Relaxed structures from a DFT study of these cases:
- (2,4-dimethylpentadienyl)(ethylcyclopentadienyl)ruthenium adsorbed on bare C54-TiSi2(001)
- the reaction Ru(EtCp)(dmpd) → Ru(EtCp)* + dmpd* (Ru(EtCp)(dmpd) = (2,4-dimethylpentadienyl)(ethylcyclopentadienyl)ruthenium) on bare C54-TiSi2(001)
- the reaction Ru(EtCp)(dmpd) → C14H19Ru* + H* (by C-H scission; Ru(EtCp)(dmpd) = (2,4-dimethylpentadienyl)(ethylcyclopentadienyl)ruthenium) on bare C54-TiSi2(001)

They can include metastable forms and reference structures, such as a clean host or a free molecule. Learned potentials proposed many of the starting structures, and made any amorphous part.

A slab (C14H20RuSi64Ti32), relaxed in r2SCAN+rVV10 with the first 48 atoms held:
131
Lattice="12.5473 0 0 -1.763 12.492 0 0 0 27.5" pbc="T T F"
Si 4.962 0.254 6
Ti 2.242 0.781 6
Si 12.07 1.307 6
Si 9.447 1.816 6
Ti 6.727 2.342 6
Si 4.008 2.869 6
Si 1.384 3.377 6
Ti 11.212 3.904 6
Si 8.493 4.43 6
Si 5.869 4.939 6
Ti 3.15 5.465 6
Si 0.43 5.992 6
Si 10.354 6.5 6
Ti 7.634 7.027 6
Si 4.915 7.553 6
Si 2.292 8.062 6
Ti -0.428 8.588 6
Si 9.4 9.115 6
Si 6.776 9.623 6
Ti 4.057 10.15 6
Si 1.338 10.676 6
Si -1.286 11.184 6
Ti 8.542 11.711 6
Si 5.822 12.238 6
Ti 0 0 8.127
Si 9.828 0.527 8.127
Si 7.204 1.035 8.127
Ti 4.485 1.562 8.127
Si 1.765 2.088 8.127
Si 11.689 2.596 8.127
Ti 8.97 3.123 8.127
Si 6.25 3.65 8.127
Si 3.627 4.158 8.127
Ti 0.907 4.684 8.127
Si 10.735 5.211 8.127
Si 8.112 5.719 8.127
Ti 5.392 6.246 8.127
Si 2.673 6.773 8.127
Si 0.049 7.281 8.127
Ti 9.877 7.808 8.127
Si 7.158 8.334 8.127
Si 4.534 8.842 8.127
Ti 1.814 9.369 8.127
Si -0.905 9.896 8.127
Si 9.019 10.404 8.127
Ti 6.299 10.93 8.127
Si 3.58 11.457 8.127
Si 0.956 11.965 8.127
Si 4.467 5.231 10.236
Ti 8.09 9.356 10.235
Si 3.558 0.564 10.254
Si 0.982 0.992 10.293
Ti 10.75 1.56 10.286
Si 8.099 2.072 10.302
Si 5.382 2.549 10.272
Ti 2.711 3.122 10.299
Si -0.002 3.647 10.257
Ti 7.178 4.673 10.324
Si 1.814 5.711 10.263
Ti 11.659 6.257 10.303
Si 8.932 6.791 10.319
Si 6.33 7.275 10.253
Ti 3.564 7.838 10.317
Si 0.858 8.372 10.268
Si 10.784 8.87 10.27
Si 5.355 9.898 10.264
Si 2.719 10.455 10.257
Ti 0.018 10.922 10.267
Si 9.817 11.488 10.272
Si 7.238 11.911 10.282
Ti 4.526 12.487 10.293
Si 9.895 4.119 10.384
Ti 0.666 2.338 12.346
Ti 4.855 3.904 12.316
Si 4.05 6.373 12.349
Ti 2.164 11.804 12.347
Si 11.42 0.329 12.406
Ti 8.577 0.687 12.373
Si 5.528 1.376 12.396
Si 7.334 3.061 12.389
Si 2.207 4.561 12.38
Si -0.314 4.831 12.36
Si 6.574 6.081 12.354
Ti 1.355 7.057 12.351
Si 11.117 7.703 12.384
Si 8.473 8.119 12.441
Ti 5.75 8.544 12.389
Si 3.018 9.338 12.394
Si 0.426 9.557 12.409
Ti 10.247 10.187 12.396
Si 7.562 10.504 12.443
Si 5.06 11.07 12.38
Si 10.685 2.821 12.538
Ti 9.482 5.512 12.52
Si -0.46 12.217 12.48
Si 8.964 3.243 14.027
H 10.06 5.828 14.533
H 7.06 12.291 14.553
C 9.252 5.108 14.808
H 8.335 5.675 14.972
H 6.887 4.288 15.131
H 6.122 0.157 15.343
H 11.7 3.975 15.355
C 8.922 0.266 15.53
H 11.097 0.792 15.622
H 5.264 10.323 15.594
H 5.93 3.05 16.024
C 6.875 3.585 15.957
C 9.701 4.364 16.05
C 10.145 0.714 16.125
Ru 8.678 2.379 16.216
C 11.197 4.364 16.244
H 3.606 10.434 16.188
C 4.723 12.295 16.314
H 11.556 5.39 16.393
C 4.631 10.768 16.365
C 7.887 0.279 16.513
H 5.838 0.246 17.076
H 11.49 3.756 17.099
C 7.51 3.882 17.205
C 8.89 4.253 17.224
H 4.959 10.385 17.334
C 9.87 0.995 17.491
C 8.487 0.722 17.727
H 10.584 1.338 18.224
H 9.387 4.252 18.191
H 6.078 2.836 18.413
C 6.797 3.651 18.506
H 7.965 0.847 18.666
H 6.236 4.549 18.781
H 7.488 3.423 19.32

A slab (C14H20RuSi64Ti32), relaxed in r2SCAN+rVV10 with the first 48 atoms held:
131
Lattice="12.5473 0 0 -1.763 12.492 0 0 0 27.5" pbc="T T F"
Si 4.962 0.254 6
Ti 2.242 0.781 6
Si 12.07 1.307 6
Si 9.447 1.816 6
Ti 6.727 2.342 6
Si 4.008 2.869 6
Si 1.384 3.377 6
Ti 11.212 3.904 6
Si 8.493 4.43 6
Si 5.869 4.939 6
Ti 3.15 5.465 6
Si 0.43 5.992 6
Si 10.354 6.5 6
Ti 7.634 7.027 6
Si 4.915 7.553 6
Si 2.292 8.062 6
Ti -0.428 8.588 6
Si 9.4 9.115 6
Si 6.776 9.623 6
Ti 4.057 10.15 6
Si 1.338 10.676 6
Si -1.286 11.184 6
Ti 8.542 11.711 6
Si 5.822 12.238 6
Ti 0 0 8.127
Si 9.828 0.527 8.127
Si 7.204 1.035 8.127
Ti 4.485 1.562 8.127
Si 1.765 2.088 8.127
Si 11.689 2.596 8.127
Ti 8.97 3.123 8.127
Si 6.25 3.65 8.127
Si 3.627 4.158 8.127
Ti 0.907 4.684 8.127
Si 10.735 5.211 8.127
Si 8.112 5.719 8.127
Ti 5.392 6.246 8.127
Si 2.673 6.773 8.127
Si 0.049 7.281 8.127
Ti 9.877 7.808 8.127
Si 7.158 8.334 8.127
Si 4.534 8.842 8.127
Ti 1.814 9.369 8.127
Si -0.905 9.896 8.127
Si 9.019 10.404 8.127
Ti 6.299 10.93 8.127
Si 3.58 11.457 8.127
Si 0.956 11.965 8.127
Ti 2.688 3.125 10.237
Si 9.856 4.223 10.215
Si 4.487 5.177 10.246
Ti -0.867 6.251 10.241
Si 2.717 10.429 10.234
Si 9.879 11.435 10.237
Si 3.539 0.579 10.278
Si 0.911 1.072 10.262
Ti 10.772 1.57 10.323
Si 8.085 2.028 10.309
Si 5.44 2.565 10.255
Si -0.029 3.692 10.305
Ti 7.19 4.667 10.312
Si 1.861 5.673 10.284
Si 8.93 6.821 10.272
Si 6.303 7.305 10.281
Ti 3.588 7.793 10.314
Si 0.897 8.305 10.251
Si 10.815 8.798 10.282
Ti 8.084 9.377 10.287
Si 5.38 9.901 10.314
Ti 0.023 10.935 10.33
Ti 4.501 12.481 10.304
Si 7.221 11.926 10.377
Si 11.233 0.048 12.318
Si 10.344 3.162 12.268
Si 4.116 6.288 12.344
Si 3.028 9.298 12.314
Si 5.702 1.373 12.353
Si 3.144 1.908 12.427
Ti 0.434 2.394 12.427
Si 7.751 3.218 12.393
Ti 5.02 3.878 12.383
Si 2.299 4.326 12.446
Ti 9.358 5.51 12.384
Si 6.669 6.102 12.37
Ti 1.425 6.985 12.374
Si 11.234 7.457 12.447
Si 8.627 8.1 12.397
Si 0.518 9.42 12.392
Ti 10.432 10.135 12.385
Si 4.91 11.124 12.427
Ti 2.155 11.725 12.373
Si -0.537 12.413 12.377
Si -0.452 5.09 12.474
Ti 5.813 8.593 12.494
Ti 8.647 0.716 12.622
Si 7.771 10.554 12.6
H 11.922 2.348 14.31
H 3.284 11.267 14.346
Ru 6.126 10.809 14.387
H 6.45 7.989 14.481
H 4.658 8.396 14.481
H 9.791 2.229 14.564
C 5.676 8.745 14.723
C 9.659 1.181 14.796
H 7.443 1.24 14.97
H 1.053 2.065 14.957
H -1.745 12.386 14.992
C 8.347 0.649 15.081
C 4.127 11.341 15.081
C -0.019 2.029 15.182
H 4.165 12.407 15.341
C 10.598 0.445 15.596
C 12.079 0.644 15.633
H -0.228 2.802 15.924
C 5.82 9.353 16.018
H 1.579 10.527 16.073
C 6.733 12.119 16.086
H 7.917 8.878 16.242
C 3.707 10.535 16.267
C 8.141 12.001 16.337
H 12.446 0.45 16.645
C 7.014 8.96 16.85
C 4.577 9.645 16.753
C 2.34 10.777 16.823
H 5.977 11.888 16.825
H 8.595 11.312 17.035
H 2.197 11.834 17.068
H 6.83 7.985 17.319
H 4.38 9.096 17.673
H 7.194 9.678 17.651
H 2.148 10.18 17.715

A slab (C14H20RuSi64Ti32), relaxed in r2SCAN+rVV10 with the first 48 atoms held:
131
Lattice="12.5473 0 0 -1.763 12.492 0 0 0 27.5" pbc="T T F"
Si 4.962 0.254 6
Ti 2.242 0.781 6
Si 12.07 1.307 6
Si 9.447 1.816 6
Ti 6.727 2.342 6
Si 4.008 2.869 6
Si 1.384 3.377 6
Ti 11.212 3.904 6
Si 8.493 4.43 6
Si 5.869 4.939 6
Ti 3.15 5.465 6
Si 0.43 5.992 6
Si 10.354 6.5 6
Ti 7.634 7.027 6
Si 4.915 7.553 6
Si 2.292 8.062 6
Ti -0.428 8.588 6
Si 9.4 9.115 6
Si 6.776 9.623 6
Ti 4.057 10.15 6
Si 1.338 10.676 6
Si -1.286 11.184 6
Ti 8.542 11.711 6
Si 5.822 12.238 6
Ti 0 0 8.127
Si 9.828 0.527 8.127
Si 7.204 1.035 8.127
Ti 4.485 1.562 8.127
Si 1.765 2.088 8.127
Si 11.689 2.596 8.127
Ti 8.97 3.123 8.127
Si 6.25 3.65 8.127
Si 3.627 4.158 8.127
Ti 0.907 4.684 8.127
Si 10.735 5.211 8.127
Si 8.112 5.719 8.127
Ti 5.392 6.246 8.127
Si 2.673 6.773 8.127
Si 0.049 7.281 8.127
Ti 9.877 7.808 8.127
Si 7.158 8.334 8.127
Si 4.534 8.842 8.127
Ti 1.814 9.369 8.127
Si -0.905 9.896 8.127
Si 9.019 10.404 8.127
Ti 6.299 10.93 8.127
Si 3.58 11.457 8.127
Si 0.956 11.965 8.127
Ti 6.276 0.003 10.246
Ti 2.696 3.123 10.244
Ti -0.877 6.247 10.24
Ti 8.082 9.367 10.244
Si 9.888 11.411 10.241
Si 3.53 0.58 10.287
Si 0.905 1.079 10.283
Ti 10.755 1.562 10.347
Si 8.065 2.047 10.271
Si 5.437 2.542 10.288
Si -0.033 3.685 10.317
Si 9.876 4.194 10.253
Ti 7.178 4.688 10.34
Si 4.481 5.18 10.259
Si 1.856 5.667 10.289
Si 8.93 6.825 10.283
Si 6.299 7.319 10.262
Ti 3.602 7.808 10.348
Si 0.905 8.299 10.262
Si 10.824 8.787 10.283
Si 5.348 9.949 10.289
Si 2.724 10.439 10.261
Ti 0.027 10.929 10.335
Si 7.238 11.921 10.312
Si 9.477 12.484 12.34
Ti 8.585 0.742 12.439
Si 3.186 1.944 12.443
Si 10.247 3.11 12.37
Si 7.727 3.195 12.384
Ti 5.053 3.872 12.383
Ti 9.337 5.518 12.383
Si 6.658 6.209 12.396
Si 4.146 6.288 12.394
Ti 1.442 6.978 12.385
Ti 5.758 8.64 12.386
Si 3.058 9.329 12.395
Si 0.546 9.416 12.395
Ti 10.418 10.094 12.38
Ti 2.155 11.75 12.389
Si -0.541 12.397 12.386
Si 5.802 1.176 12.462
Ti 0.389 2.379 12.481
Si 2.291 4.325 12.452
Si -0.477 5.08 12.453
Si 11.241 7.437 12.459
Si 8.521 8.166 12.454
Si 7.683 10.512 12.483
Si 4.907 11.302 12.458
H 9.091 0.025 14.62
H 1.257 2.205 14.631
H 8.298 1.636 14.872
C 0.239 2.284 15.024
H 12.103 0.146 15.174
C 8.602 0.696 15.348
C 11.931 1.187 15.402
H 0.034 4.494 15.405
C -0.367 3.499 15.515
H 7.701 0.185 15.687
H 3.35 1.7 16.052
C 10.787 1.724 16.069
C 10.958 3.145 16.132
H 2.783 0.078 16.483
C 9.579 0.958 16.501
H 10.266 3.836 16.593
H 9.883 0 16.93
C 3.125 1.033 16.887
H 2.552 3.632 17.149
Ru 0.116 2.179 17.201
H 9.062 1.511 17.29
H 4.063 0.859 17.424
C 2.113 1.658 17.811
C 1.969 3.075 17.879
H -0.442 12.219 18.29
C 1.196 0.789 18.48
H 1.852 3.59 18.821
H 9.888 11.705 18.803
C -0.03 1.176 19.103
H 10.51 0.458 19.344
C 12.171 2.553 19.269
C 11.532 0.091 19.44
H 11.129 2.733 19.52
H 0.299 3.255 19.736
H 9.903 12.268 20.479

A slab (C14H20RuSi64Ti32), relaxed in r2SCAN+rVV10 with the first 48 atoms held:
131
Lattice="12.5473 0 0 -1.763 12.492 0 0 0 27.5" pbc="T T F"
Si 4.962 0.254 6
Ti 2.242 0.781 6
Si 12.07 1.307 6
Si 9.447 1.816 6
Ti 6.727 2.342 6
Si 4.008 2.869 6
Si 1.384 3.377 6
Ti 11.212 3.904 6
Si 8.493 4.43 6
Si 5.869 4.939 6
Ti 3.15 5.465 6
Si 0.43 5.992 6
Si 10.354 6.5 6
Ti 7.634 7.027 6
Si 4.915 7.553 6
Si 2.292 8.062 6
Ti -0.428 8.588 6
Si 9.4 9.115 6
Si 6.776 9.623 6
Ti 4.057 10.15 6
Si 1.338 10.676 6
Si -1.286 11.184 6
Ti 8.542 11.711 6
Si 5.822 12.238 6
Ti 0 0 8.127
Si 9.828 0.527 8.127
Si 7.204 1.035 8.127
Ti 4.485 1.562 8.127
Si 1.765 2.088 8.127
Si 11.689 2.596 8.127
Ti 8.97 3.123 8.127
Si 6.25 3.65 8.127
Si 3.627 4.158 8.127
Ti 0.907 4.684 8.127
Si 10.735 5.211 8.127
Si 8.112 5.719 8.127
Ti 5.392 6.246 8.127
Si 2.673 6.773 8.127
Si 0.049 7.281 8.127
Ti 9.877 7.808 8.127
Si 7.158 8.334 8.127
Si 4.534 8.842 8.127
Ti 1.814 9.369 8.127
Si -0.905 9.896 8.127
Si 9.019 10.404 8.127
Ti 6.299 10.93 8.127
Si 3.58 11.457 8.127
Si 0.956 11.965 8.127
Ti 6.272 0.005 10.244
Si 9.871 4.174 10.249
Si 6.314 7.324 10.244
Ti 8.086 9.387 10.226
Si 9.861 11.428 10.242
Si 3.549 0.549 10.259
Si 0.914 1.035 10.255
Ti 10.751 1.555 10.328
Si 8.048 2.067 10.256
Si 5.418 2.574 10.316
Ti 2.694 3.126 10.296
Si -0.041 3.659 10.256
Ti 7.195 4.695 10.338
Si 4.463 5.192 10.306
Si 1.857 5.665 10.348
Ti 11.646 6.243 10.274
Si 8.945 6.837 10.276
Ti 3.614 7.807 10.349
Si 0.906 8.287 10.272
Si 10.826 8.82 10.26
Si 5.351 9.948 10.277
Si 2.731 10.421 10.252
Ti 0.029 10.917 10.321
Si 7.237 11.927 10.287
Si -0.378 4.861 12.349
Si 3.116 9.322 12.349
Si 11.228 0.037 12.366
Ti 8.565 0.74 12.393
Si 3.081 1.72 12.355
Ti 0.305 2.301 12.366
Si 10.184 3.058 12.386
Si 7.65 3.162 12.368
Ti 9.373 5.507 12.352
Si 6.807 6.282 12.38
Si 4.317 6.429 12.43
Si 11.109 7.587 12.373
Si 8.521 8.208 12.446
Ti 5.846 8.672 12.369
Si 0.532 9.426 12.379
Ti 10.392 10.125 12.385
Si 7.699 10.585 12.439
Si 4.934 11.271 12.432
Ti 2.188 11.726 12.389
Si -0.554 12.36 12.372
Si 5.785 1.196 12.451
Ti 4.91 3.88 12.497
Ti 1.403 6.97 12.477
Si 2.092 4.227 12.622
H 4.624 2.775 14.002
Ru 3.33 5.431 14.296
H 0.528 6.636 14.327
C 4.473 3.587 14.81
C 1.551 6.712 14.77
H 3.539 8.072 14.897
H 5.294 7.628 15.033
H 1.776 7.741 15.052
H 6.633 4.18 15.214
H 0.041 4.465 15.249
C 4.258 7.323 15.193
H 2.628 2.403 15.404
C 5.766 3.622 15.544
C 3.632 2.704 15.673
C 1.691 5.714 15.807
C 0.573 4.779 16.151
C 4.092 6.429 16.268
C 2.895 5.682 16.53
H 6.208 6.244 16.626
C 4.345 2.276 16.748
C 5.679 2.851 16.656
H 0.939 3.895 16.673
H 2.594 12.005 16.675
H -0.155 5.285 16.794
C 5.267 6.19 17.172
H 2.992 4.905 17.283
H 6.469 2.686 17.38
C 2.833 12.444 17.646
H 5.682 0.056 17.7
H 2.823 1.182 17.745
H 5.216 5.234 17.686
C 3.907 1.312 17.8
H 5.277 6.99 17.92
H 2.519 11.748 18.427
H 4.129 1.714 18.796

A slab (C14H20RuSi64Ti32), relaxed in r2SCAN+rVV10 with the first 48 atoms held:
131
Lattice="12.5473 0 0 -1.763 12.492 0 0 0 27.5" pbc="T T F"
Si 4.962 0.254 6
Ti 2.242 0.781 6
Si 12.07 1.307 6
Si 9.447 1.816 6
Ti 6.727 2.342 6
Si 4.008 2.869 6
Si 1.384 3.377 6
Ti 11.212 3.904 6
Si 8.493 4.43 6
Si 5.869 4.939 6
Ti 3.15 5.465 6
Si 0.43 5.992 6
Si 10.354 6.5 6
Ti 7.634 7.027 6
Si 4.915 7.553 6
Si 2.292 8.062 6
Ti -0.428 8.588 6
Si 9.4 9.115 6
Si 6.776 9.623 6
Ti 4.057 10.15 6
Si 1.338 10.676 6
Si -1.286 11.184 6
Ti 8.542 11.711 6
Si 5.822 12.238 6
Ti 0 0 8.127
Si 9.828 0.527 8.127
Si 7.204 1.035 8.127
Ti 4.485 1.562 8.127
Si 1.765 2.088 8.127
Si 11.689 2.596 8.127
Ti 8.97 3.123 8.127
Si 6.25 3.65 8.127
Si 3.627 4.158 8.127
Ti 0.907 4.684 8.127
Si 10.735 5.211 8.127
Si 8.112 5.719 8.127
Ti 5.392 6.246 8.127
Si 2.673 6.773 8.127
Si 0.049 7.281 8.127
Ti 9.877 7.808 8.127
Si 7.158 8.334 8.127
Si 4.534 8.842 8.127
Ti 1.814 9.369 8.127
Si -0.905 9.896 8.127
Si 9.019 10.404 8.127
Ti 6.299 10.93 8.127
Si 3.58 11.457 8.127
Si 0.956 11.965 8.127
Ti 10.75 1.562 10.245
Si 0.022 3.578 10.224
Ti 7.179 4.687 10.249
Ti 3.604 7.806 10.25
Si 10.765 8.905 10.231
Ti 0.033 10.93 10.242
Si 3.579 0.492 10.261
Si 0.95 0.977 10.283
Si 8.02 2.144 10.291
Si 5.397 2.634 10.264
Ti 2.703 3.12 10.335
Si 9.911 4.113 10.321
Si 4.441 5.265 10.293
Si 1.817 5.75 10.283
Ti -0.882 6.248 10.348
Si 8.969 6.741 10.277
Si 6.342 7.227 10.293
Si 0.873 8.377 10.314
Ti 8.08 9.373 10.332
Si 5.386 9.859 10.263
Si 2.764 10.348 10.29
Si 9.835 11.513 10.281
Si 7.205 12.001 10.264
Ti 6.273 0 10.352
Si -0.357 4.65 12.295
Si 11.135 7.833 12.315
Ti 8.428 0.828 12.384
Si 5.732 1.525 12.4
Si 3.226 1.611 12.393
Ti 0.548 2.276 12.385
Ti 4.856 3.954 12.393
Si 2.168 4.596 12.402
Si 8.617 7.896 12.39
Ti 5.93 8.541 12.391
Ti 10.235 10.213 12.382
Si 7.558 10.879 12.398
Si 5.05 10.966 12.399
Ti 2.354 11.664 12.381
Si 11.186 0.369 12.452
Si 10.351 2.722 12.486
Si 7.636 3.513 12.471
Ti 9.545 5.456 12.451
Si 6.782 5.868 12.477
Si 4.015 6.624 12.471
Ti 1.24 7.045 12.451
Si 3.145 8.98 12.475
Si 0.434 9.756 12.465
Si -0.396 12.112 12.46
H 10.962 5.534 14.272
H 0.087 6.156 14.28
C 10.316 5.693 15.142
C 0.471 6.707 15.141
H 9.583 4.906 15.306
H 1.542 6.597 15.303
H 7.996 7.653 15.403
H 0.887 9.733 15.435
C 10.003 6.983 15.665
C -0.142 7.88 15.668
C 10.988 8.01 15.795
C 8.63 7.261 16.207
C 0.711 8.988 16.219
H 10.646 8.923 16.277
H 1.684 8.604 16.529
H 8.164 6.342 16.565
Ru 11.67 6.162 16.781
H 8.649 7.993 17.016
H 0.237 9.487 17.065
H 11.968 3.305 17.262
H 1.567 4.857 17.717
C -0.578 4.25 17.783
C 0.559 5.064 18.046
H 9.812 4.558 18.329
C 10.83 4.921 18.343
H 10.863 8.893 18.643
C 0.137 6.22 18.761
C 11.268 6.14 18.955
H 0.779 7.024 19.088
H 9.375 6.99 19.367
C 10.403 7.083 19.731
C 10.847 8.538 19.674
H -0.697 8.666 20.086
H 10.172 9.174 20.247
H 10.383 6.75 20.776

A slab (C14H20RuSi64Ti32), relaxed in r2SCAN+rVV10 with the first 48 atoms held:
131
Lattice="12.5473 0 0 -1.763 12.492 0 0 0 27.5" pbc="T T F"
Si 4.962 0.254 6
Ti 2.242 0.781 6
Si 12.07 1.307 6
Si 9.447 1.816 6
Ti 6.727 2.342 6
Si 4.008 2.869 6
Si 1.384 3.377 6
Ti 11.212 3.904 6
Si 8.493 4.43 6
Si 5.869 4.939 6
Ti 3.15 5.465 6
Si 0.43 5.992 6
Si 10.354 6.5 6
Ti 7.634 7.027 6
Si 4.915 7.553 6
Si 2.292 8.062 6
Ti -0.428 8.588 6
Si 9.4 9.115 6
Si 6.776 9.623 6
Ti 4.057 10.15 6
Si 1.338 10.676 6
Si -1.286 11.184 6
Ti 8.542 11.711 6
Si 5.822 12.238 6
Ti 0 0 8.127
Si 9.828 0.527 8.127
Si 7.204 1.035 8.127
Ti 4.485 1.562 8.127
Si 1.765 2.088 8.127
Si 11.689 2.596 8.127
Ti 8.97 3.123 8.127
Si 6.25 3.65 8.127
Si 3.627 4.158 8.127
Ti 0.907 4.684 8.127
Si 10.735 5.211 8.127
Si 8.112 5.719 8.127
Ti 5.392 6.246 8.127
Si 2.673 6.773 8.127
Si 0.049 7.281 8.127
Ti 9.877 7.808 8.127
Si 7.158 8.334 8.127
Si 4.534 8.842 8.127
Ti 1.814 9.369 8.127
Si -0.905 9.896 8.127
Si 9.019 10.404 8.127
Ti 6.299 10.93 8.127
Si 3.58 11.457 8.127
Si 0.956 11.965 8.127
Si 8.149 2.067 10.249
Si 5.328 2.658 10.205
Ti 3.575 7.836 10.234
Ti 0.039 10.909 10.242
Si 7.205 11.969 10.244
Si 3.51 0.505 10.291
Si 0.985 0.954 10.303
Ti 10.782 1.545 10.269
Si 0.027 3.628 10.261
Si 9.888 4.089 10.345
Si 4.431 5.317 10.257
Si 1.805 5.745 10.27
Ti 11.657 6.239 10.311
Si 8.965 6.74 10.275
Si 6.315 7.283 10.251
Si 0.853 8.373 10.298
Si 10.798 8.858 10.253
Ti 8.09 9.353 10.281
Si 5.35 9.929 10.266
Si 2.751 10.388 10.285
Si 9.85 11.472 10.261
Ti 6.24 0.077 10.411
Ti 2.727 3.103 10.355
Ti 7.161 4.645 10.358
Si 6.841 2.516 12.185
Si 4.462 1.56 12.318
Ti 0.634 2.294 12.349
Ti 4.821 4.078 12.347
Si 6.644 6.13 12.338
Si 7.566 10.777 12.331
Si 11.396 0.263 12.366
Ti 8.655 0.767 12.377
Si 2.148 4.588 12.371
Si -0.322 4.778 12.389
Ti 9.541 5.45 12.411
Ti 1.287 7.059 12.4
Si 11.129 7.71 12.38
Si 8.588 7.907 12.376
Ti 5.91 8.62 12.378
Si 3.189 9.044 12.449
Si 0.31 9.66 12.45
Ti 10.194 10.145 12.381
Si 5.023 11.061 12.389
Ti 2.182 11.569 12.424
Si 10.621 2.834 12.47
Si 4.024 6.681 12.454
Si -0.436 12.058 12.523
Si 8.768 2.886 13.934
H 9.079 5.641 14.423
H 7.785 12.048 14.586
C 8.553 4.687 14.665
H 7.506 4.971 14.772
H 6.475 3.302 14.979
H 5.031 11.728 15.348
H 11.208 4.343 15.357
H 6.52 9.72 15.479
C 7.747 12.484 15.575
H 11.46 1.087 15.701
C 6.636 2.648 15.829
H 5.869 1.878 15.889
C 9.15 4.161 15.965
H 4.889 9.361 16.064
C 10.543 0.777 16.182
Ru 8.694 1.991 16.166
C 10.572 4.601 16.207
H 10.616 5.692 16.317
C 5.794 9.938 16.267
C 5.485 11.436 16.302
C 6.712 12.258 16.53
C 7.129 3.141 17.078
C 8.352 3.876 17.117
H 10.988 4.138 17.102
H 4.749 11.652 17.081
H 6.219 9.597 17.214
C 10.16 1.015 17.53
C 8.892 0.391 17.741
H 8.793 4.04 18.098
H 10.733 1.556 18.268
H 5.993 1.78 18.288
C 6.466 2.759 18.37
H 5.678 3.482 18.603
H 8.323 0.404 18.66
H 7.168 2.745 19.206

A slab (C14H20RuSi64Ti32), relaxed in r2SCAN+rVV10 with the first 48 atoms held:
131
Lattice="12.5473 0 0 -1.763 12.492 0 0 0 27.5" pbc="T T F"
Si 4.962 0.254 6
Ti 2.242 0.781 6
Si 12.07 1.307 6
Si 9.447 1.816 6
Ti 6.727 2.342 6
Si 4.008 2.869 6
Si 1.384 3.377 6
Ti 11.212 3.904 6
Si 8.493 4.43 6
Si 5.869 4.939 6
Ti 3.15 5.465 6
Si 0.43 5.992 6
Si 10.354 6.5 6
Ti 7.634 7.027 6
Si 4.915 7.553 6
Si 2.292 8.062 6
Ti -0.428 8.588 6
Si 9.4 9.115 6
Si 6.776 9.623 6
Ti 4.057 10.15 6
Si 1.338 10.676 6
Si -1.286 11.184 6
Ti 8.542 11.711 6
Si 5.822 12.238 6
Ti 0 0 8.127
Si 9.828 0.527 8.127
Si 7.204 1.035 8.127
Ti 4.485 1.562 8.127
Si 1.765 2.088 8.127
Si 11.689 2.596 8.127
Ti 8.97 3.123 8.127
Si 6.25 3.65 8.127
Si 3.627 4.158 8.127
Ti 0.907 4.684 8.127
Si 10.735 5.211 8.127
Si 8.112 5.719 8.127
Ti 5.392 6.246 8.127
Si 2.673 6.773 8.127
Si 0.049 7.281 8.127
Ti 9.877 7.808 8.127
Si 7.158 8.334 8.127
Si 4.534 8.842 8.127
Ti 1.814 9.369 8.127
Si -0.905 9.896 8.127
Si 9.019 10.404 8.127
Ti 6.299 10.93 8.127
Si 3.58 11.457 8.127
Si 0.956 11.965 8.127
Si 0.906 1.08 10.243
Ti 2.678 3.127 10.222
Si 4.476 5.199 10.24
Ti 11.659 6.234 10.234
Si 9.887 11.442 10.243
Ti 6.264 0.005 10.298
Si 3.544 0.583 10.275
Ti 10.772 1.573 10.303
Si 8.071 2.044 10.282
Si 5.412 2.573 10.281
Si -0.047 3.695 10.274
Si 9.876 4.174 10.259
Si 1.84 5.704 10.299
Si 8.939 6.8 10.262
Si 6.268 7.337 10.29
Si 0.898 8.254 10.263
Si 10.83 8.78 10.285
Ti 8.103 9.364 10.267
Si 5.348 9.95 10.322
Si 2.723 10.39 10.27
Ti 0.037 10.922 10.328
Si 7.226 11.936 10.292
Ti 7.174 4.691 10.362
Ti 3.583 7.834 10.378
Si 11.331 0.109 12.331
Si 4.096 6.3 12.312
Si 0.622 9.398 12.334
Ti 2.103 11.701 12.337
Si 5.627 1.319 12.397
Si 3.096 1.939 12.449
Ti 0.381 2.397 12.377
Si 10.207 3.028 12.377
Si 7.655 3.142 12.409
Ti 4.977 3.909 12.413
Si 2.255 4.355 12.379
Si -0.504 4.995 12.418
Ti 9.344 5.479 12.381
Si 6.662 6.232 12.42
Si 11.237 7.452 12.441
Si 8.718 8.044 12.353
Ti 10.486 10.158 12.369
Si 7.839 10.698 12.395
Si -0.492 12.475 12.373
Ti 8.484 0.647 12.452
Ti 1.366 6.907 12.525
Ti 5.95 8.756 12.461
Si 4.731 11.247 12.563
Si 3.064 9.247 12.652
Ru 6.391 10.939 14.108
C 3.27 8.676 14.569
H 4.177 8.077 14.665
H 9.865 10.982 14.694
C 2.033 7.998 14.973
H 0.956 9.893 15.003
C 1.785 6.635 15.1
H 3.416 9.623 15.092
H 1.063 4.062 15.191
H 4.636 6.309 15.216
H 9.54 9.311 15.219
C 2.654 5.502 15.419
H 0.749 6.423 15.361
H -0.034 8.48 15.432
C 4.005 5.466 15.453
C 0.963 8.919 15.498
C 9.457 10.363 15.516
H 9.793 0.453 15.675
C 8.014 10.708 15.715
H 4.508 4.575 15.813
C 7.472 12.028 15.807
C 1.881 4.292 15.881
H 2.52 3.414 15.966
C 6.958 9.792 16.013
H 7.063 8.718 16.074
C 6.098 11.924 16.166
H 7.184 0.257 16.328
C 5.782 10.542 16.299
H 1.183 9.098 16.559
H 4.834 10.135 16.61
H -1.205 10.385 16.599
C 10.293 10.629 16.769
H 1.429 4.493 16.857
H 10.23 11.68 17.056
H 9.931 10.031 17.607
